Q: What does r2SCAN give for SrReO3 (space group Cmc21)?
A: The net magnetic moment μ is 0.0 μB/atom.